Simulation summary

[LDA] Mo2Te3S [Cm], sheet, 1 layer (remark: doubtful): electron affinity = 3.95 eV
[PBE] WMo2 [Fmmm], (010) surface, 8.9 Å film: work function = 4.72 eV
[AM05] zirconium aluminum nitride (Zr₂AlN) [P6₃/mmc, no. 194], (101̄0) surface plane, 11.2 Å film: work function = 3.19 eV
[PW91] tetragonal zircon bismuth vanadate, (110) surface plane, 7.7 Å film (remark: doubtful: it includes the strain energy of another functional's geometry): surface energy = 0.54 J/m2
[rev-vdW-DF2] ordered WSe₁.₅Te₀.₅ [C2/m, no. 12], nanosheet, 2 layers (remark: doubtful): mean electron effective mass = 0.50 m_e
[PBEsol] lead tin selenide (Pb₄SnSe₅) [R3̄m, no. 166]: lattice constant a = 4.288 Å, lattice constant c = 52.55 Å, density = 7.990 g/cm³, mean distance to the nearest neighbour = 3.025 Å, shortest distance between two atoms = 2.986 Å
[PBE+D3(BJ)] SnGeSi₂O₈ [Pm, no. 6], indium-on-tin substitution, 1 in 4: computed widest gap near the Fermi level = 2.238 eV, computed gap between filled and empty levels = 0.000 eV
[r²SCAN] ZrTiSi4 [F222], Nb substituting for Zr, 1 in 6: lattice constant a = 4.931 Å, lattice constant b = 8.461 Å, lattice constant c = 8.731 Å, mean distance from the doped site to its 10 nearest neighbours = 2.713 Å, change in volume per atom = -1.212 %
[PBE] calcium manganese iron phosphide (CaMnFeP₂) [I4̄m2, no. 119], (100) surface plane, 7.6 Å film (remark: doubtful: it includes the strain energy of another functional's geometry): surface energy = 2.03 J/m2
[PET-OMat-S (machine-learned potential)] GaAl₇N₆P₂ [P1, no. 1], neutral vacancy on the nitrogen sublattice (site 5 of 6), 32-atom cell, from the pure elements: formation energy = 3.48 eV
[LAK] α-NaFeO2-type potassium bismuth sulfide, (112̄0) surface plane, 10.2 Å film: ionization energy = 4.51 eV
[LDA (VWN)] intermetallic LiAg₂Ga [Fm3̄m, no. 225], (110) surface plane, 9.0 Å film: computed band gap = 0.00 eV
[PBEsol] InAl2Sb3 [P3m1], Zn substituting for In (site 2 of 2), 16.7% Zn: lattice constant a = 4.393 Å, lattice constant c = 21.89 Å, mean distance from the doped site to its 4 nearest neighbours = 2.599 Å, change in volume per atom = -1.651 %
[AM05] Pb₃SiGe₄ [P4̄3m, no. 215]: density of states within about 0.4 eV of the Fermi level = 0.155 states/eV per atom, highest zone-centre vibration of the computed cell = 321.2 cm⁻¹, energy of mixing from SiGe and PbGe in the F-43m structure = 48.31 meV/atom
[LDA] matlockite-type yttrium oxychloride, zirconium-on-yttrium substitution, 1 in 8: substitution energy = 2.88 eV
[PBE+D3(BJ)] MoSeTe [P-6m2], Sb substituting for Te, 1 in 8: computed gap between filled and empty levels = 0.000 eV